Calculated properties

crystal & theory & remark & result \\
\hline
Fm-3m HfN(100) on I-42d SiO2(110) & r2SCAN+rVV10 & this method failed a lab check: work of separation & work of separation 1.25 J/m² \\
Pb(001)/Ta-terminated Ta$_2$N(10−11) interface & r2SCAN+rVV10 & - & work of separation 2.60 J/m²; work of adhesion (at most twice the metal's surface energy) 0.933 J/m²; contact angle 0 degrees; spacing 1.54 Å \\
Pm-3m Ni3Ge(100) on Fm-3m Cu(100), fit 2 & r2SCAN+rVV10 & - & work of separation 5.10 J/m²; shortest distance across 2.47 Å; contact potential 0.409 eV \\
Pnma NaMgF$_3$(001) on F-43m GaN(110) & r2SCAN+rVV10 & - & work of separation 1.63 J/m²; shortest distance across 1.89 Å; interface dipole -1.21 eV \\